Computed values

crystal; space group; case; method; remark; substitutional energy [eV]
Nb₂TaN₃; P-6m2; P substitutional on N (P_N) (next to 6 Nb), on 1 of 12 sublattice sites; PBEsol; -; 2.97
AlOCl; Pmmn; N substitutional on O (N_O), on 1 of 8 sublattice sites; r2SCAN+D3(BJ); -; 5.55
GaInCdSe₄; I-4; Sn substitutional on Ga (Sn_Ga), on 1 of 5 sublattice sites; r2SCAN; doubtful: it includes the strain energy of another functional's geometry; 1.58
Ni₃Pd₂Pt₃Si₄; Pm; Ga substitutional on Si (Ga_Si) (next to 2 Ni, 1 Pd and 4 Pt), on 1 of 8 sublattice sites; PET-OMAD-S (machine-learned potential); -; 0.57
Al₃Pt₂; P-3m1; In substitutional on Al (In_Al) (11-fold site), on 1 of 18 sublattice sites; PBE; doubtful: it includes the strain energy of another functional's geometry; 1.11
Al₃Na₇O₈; P-1; Ga substitutional on Al (Ga_Al) (site 2 of 3), on 1 of 6 sublattice sites; LDA; doubtful: it includes the strain energy of another functional's geometry; 3.06
corundum-type Ga₂O₃; -; In substitutional on Ga (In_Ga), on 1 of 16 sublattice sites; PBEsol; doubtful: it includes the strain energy of another functional's geometry; 1.12
NbTaN₂; P-6; B substitutional on N (B_N), on 1 of 18 sublattice sites; PBEsol; -; 2.85
Zn₃Mg₂O₅; C2/m; Cl substitutional on O (Cl_O) (site 1 of 3), on 1 of 15 sublattice sites; PBEsol; doubtful: it includes the strain energy of another functional's geometry; 4.33
Zn₅Mg₂O₇; R3m; Ag substitutional on Zn (Ag_Zn) (site 5 of 5), on 1 of 15 sublattice sites; PET-OMat-S (machine-learned potential); -; 3.58
β-cristobalite SiO2; I-42d; H substituting for O, 1 in 16; PBEsol+D3(BJ); doubtful: it includes the strain energy of another functional's geometry; 6.82
TiSi; Cmmm; Nb substituting for Ti, 1 in 16; r2SCAN; -; 0.38
Sn₅Ge₃; P-43m; Al substitutional on Ge (Al_Ge), on 1 of 12 sublattice sites; PBE; doubtful: it includes the strain energy of another functional's geometry; 0.06
Pt3Se4Te2; P3m1; In substituting for Pt (site 3 of 3), 1 in 12; PET-OMat-S (machine-learned potential); doubtful: it includes the strain energy of another functional's geometry; -0.04
Ge₇Si; R3; B substitutional on Si (B_Si), on 1 of 4 sublattice sites; PET-OMAD-S (machine-learned potential); -; 0.69
W₄S₇Se; P3m1; As substitutional on S (As_S) (site 7 of 7), on 1 of 21 sublattice sites; vdW-DF-cx; doubtful: it includes the strain energy of another functional's geometry; 2.48
GaAl₂InSc₄N₈; P2/m; Si substitutional on Al (Si_Al), on 1 of 4 sublattice sites; PBEsol; -; 1.63
Mg₂Na₂SbAs; Pmma; Te substitutional on Sb (Te_Sb), on 1 of 4 sublattice sites; RPBE; doubtful: it includes the strain energy of another functional's geometry; 0.15
Ga₂InN₃; R3; Cd substitutional on In (Cd_In) (site 2 of 2), on 1 of 4 sublattice sites; PBE; -; 2.16
α-cristobalite GeO2; P41212; Sb substituting for Ge, 1 in 8; PBE; -; 2.72
GeCS₄; I-4; In substitutional on Ge (In_Ge), on 1 of 5 sublattice sites; PET-OMat-S (machine-learned potential); -; 0.00
Zn₃CdPt₃Li; P-4m2; Au substitutional on Li (Au_Li), on 1 of 4 sublattice sites; PET-OMat-S (machine-learned potential); -; 1.21
WNbSe₂Te₂; P3m1; vanadium substitutional on W, on 1 of 4 sublattice sites; PBE; doubtful: it includes the strain energy of another functional's geometry; -0.61
Mg₄S₃Te; Pm; Sb substitutional on Te (Sb_Te) (site 2 of 2), on 1 of 4 sublattice sites; PBE; doubtful: it includes the strain energy of another functional's geometry; 2.10
Se; C2; Sb substituting for Se (site 2 of 2), under +2% of biaxial strain in the (11-20) plane, 1 in 24; PBEsol; -; -0.12
Ge₃C; R3m; Sb substitutional on Ge (Sb_Ge) (next to 3 C), on 1 of 21 sublattice sites; LDA; -; 0.58
AlBN₂; P3m1; Si substitutional on Al (Si_Al) (site 1 of 2), -2% biaxial strain in the (0001) plane (indexed on the ordered cell), 1 in 8; PBEsol; -; 1.90
In2GaP3; P3m1; Cd substituting for In (site 2 of 2), 1 in 8; LAK; doubtful: it includes the strain energy of another functional's geometry; 1.38
WP2; C2/m; Se substituting for P (8-fold site), 1 in 24; MS2; doubtful: it includes the strain energy of another functional's geometry; 1.03
TiSiC₂; P3m1; Nb substitutional on Ti (Nb_Ti) (site 3 of 3), on 1 of 9 sublattice sites; r2SCAN; -; 0.68
WTaSi₂C₄; P3m1; P substitutional on C (P_C) (next to 3 Si and 1 Ta), on 1 of 16 sublattice sites; r2SCAN; -; -0.34
ScInN2; R-3m; Pb substituting for Sc, 1 in 7; PET-OMat-S (machine-learned potential); -; 6.50